{"formula": "zinc-blende SiC", "case": "+2% [001] uniaxial strain, lateral dimensions fixed", "xc": "DFT (r2SCAN)", "strain energy per atom [meV per atom]": 5.228, "σ_uniaxial (tensile > 0) [GPa]": 8.189}
{"formula": "SnSi2", "sg": "I-4m2, no. 119", "case": "under biaxial strain of -1.6% in the (110) plane", "xc": "GFN1-xTB (tight binding)", "volume [Å^3/atom]": 25}
{"formula": "Li2MgPbGe2", "sg": "R3m, no. 160", "xc": "DFT (r2SCAN)", "remark": "doubtful: it includes the strain energy of another functional's geometry", "E_form [eV atom⁻¹]": -0.2}
{"formula": "Al2Cu", "sg": "P-3m1, no. 164", "case": "+2% (0001) biaxial strain, out-of-plane dimension fixed", "xc": "DFT-PBEsol", "remark": "without LO-TO splitting", "highest phonon wavenumber at q = 0 (without LO–TO splitting) [cm^-1]": 328}
{"formula": "LuBiGa2O6", "sg": "P4/mmm, no. 123", "xc": "MACE-MPA-0 (machine-learned potential)", "remark": "without LO-TO splitting", "highest phonon wavenumber at q = 0 (without LO–TO splitting) [cm^-1]": 752}
{"formula": "gamma-Ca2SiO4", "sg": "Pnma, no. 62", "case": "under biaxial strain of +1.2% in the (010) plane", "xc": "PET-MAD-S 1.6 (machine-learned potential)", "strain energy per atom [meV per atom]": 1.962, "average of the two in-plane principal stresses (tension taken as positive) [GPa]": 1.879}
{"formula": "ferroelectric orthorhombic ZrO2", "xc": "DFT (LDA)", "remark": "doubtful: it includes the strain energy of another functional's geometry", "energy difference ΔE with respect to the fluorite structure [meV per atom]": -18.41}
{"formula": "MgCd2SeTe2", "sg": "Cm", "case": "+3% uniaxial strain along [010]", "xc": "MACE-MPA-0+D3(BJ) (machine-learned potential)", "volume [Å^3/atom]": 32}
{"formula": "Fe2AsI", "case": "freestanding sheet, uniaxial strain of +0.5% in the sheet plane, transverse to the shortest primitive vector", "xc": "hybrid DFT (HSE06)", "total magnetic moment per atom [μ_B/atom]": 1.6}
{"formula": "ordered Hf0.5Ti0.5O2", "sg": "P4/nbm, no. 125", "case": "-2.4% (001) biaxial strain, out-of-plane dimension fixed", "xc": "DFT-PBEsol", "remark": "doubtful", "conduction-band effective mass [m₀]": 3.15}
{"formula": "Sb4OSe4Te", "sg": "Cm", "xc": "SevenNet-0+D3(BJ) (machine-learned potential)", "lowest zone-center optical phonon frequency (negative if imaginary) [cm^-1]": -38.76}
{"formula": "Ge2SiN4", "sg": "I-42d, no. 122", "xc": "DFT-PBE", "calculated minimum direct band gap [eV]": 2.718}